Simulation summary

Task: estimate the PET-MAD-S 1.6 (machine-learned potential) result for Cu₂Ga₂Se₂TeS in C2, monoclinic.
Answer: heat of formation -0.5 eV per atom

Task: estimate the DFT-PBEsol result for Al₄N₃P in I4̄2m, tetragonal.
Answer: heat of formation -1.1 eV per atom

Q: What does OFR2 give for Ta₃NbV₂C₆ in P4mm, tetragonal?
A: The heat of formation is -0.6 eV per atom.

Task: estimate the SCAN result for TiMo3S5Te3 in P3m1 (remark: doubtful: it includes the strain energy of another functional's geometry).
Answer: heat of formation -0.7 eV per atom

Task: estimate the DFT-HSE06 result for HfZrGe in P4/nmm.
Answer: heat of formation -0.7 eV per atom

Task: estimate the RPA@r2SCAN result for CsPN₂ in Fd3̄m, cubic.
Answer: heat of formation -0.4 eV per atom

Q: What does DFT-PBEsol give for ordered Zr₂.₅Ti₀.₅Sn in I4/mmm, tetragonal?
A: The heat of formation is -0.4 eV per atom.

Task: estimate the BLYP result for Rb2K2HgP2 in R-3m.
Answer: heat of formation -0.6 eV per atom

Q: What does optB88-vdW give for RbAgAu₂Se₂ in C2/m, monoclinic?
A: The heat of formation is -0.4 eV per atom.

Q: What does r2SCAN+SOC give for Cd₄PbS₄Se in R3m, rhombohedral (remark: doubtful: it includes the strain energy of another functional's geometry)?
A: The heat of formation is -0.7 eV per atom.

Q: What does DFT-PBEsol give for ScTiAg₈ in P4/m, tetragonal?
A: The heat of formation is -0.1 eV per atom.

Q: What does DFT (LDA) give for Sn4S7Te in R3m?
A: The heat of formation is -0.4 eV per atom.

Q: What does r2SCAN+D3(BJ) give for InCl2Br in C2/m?
A: The heat of formation is -1.4 eV per atom.

Q: What does revTPSS give for HfPbO₄ in I4₁/a, tetragonal (remark: doubtful: it includes the strain energy of another functional's geometry)?
A: The heat of formation is -2.1 eV per atom.

Task: estimate the DFT-HSE06 result for Rb3AuI2 in Immm.
Answer: heat of formation -1.2 eV per atom

Task: estimate the DFT (LDA) result for GaAl₂B₂N₅ in Imm2, orthorhombic (remark: doubtful: it includes the strain energy of another functional's geometry).
Answer: heat of formation -1.2 eV per atom

Task: estimate the DFT-r2SCAN result for Hg3BiClI2 in Pm.
Answer: heat of formation -0.4 eV per atom

Task: estimate the DFT (LDA) result for Cr₂IrAu₅ in I4/mmm, tetragonal (remark: doubtful: it includes the strain energy of another functional's geometry).
Answer: heat of formation 0.3 eV per atom

Task: estimate the r2SCAN+D3(BJ)-ATM result for La₂Ti₂GeO₉ in C2/m, monoclinic.
Answer: heat of formation -3.3 eV per atom

Q: What does DFT-r2SCAN give for ordered AlSb₀.₇₅As₀.₂₅ in Pm3̄m, cubic?
A: The heat of formation is 0.0 eV per atom.

Q: What does DFT (LDA) give for In₃Ga₂Al₂Sb₇ in R3m, rhombohedral?
A: The heat of formation is -0.1 eV per atom.

Q: What does DFT-r2SCAN give for YZrBi in P4/nmm, tetragonal?
A: The heat of formation is -0.7 eV per atom.

Q: What does TM give for MgPtP in P6̄m2, hexagonal?
A: The heat of formation is -0.6 eV per atom.

Task: estimate the r2SCAN+rVV10 result for Ti6As in P-31m (remark: doubtful: it includes the strain energy of another functional's geometry).
Answer: heat of formation -0.1 eV per atom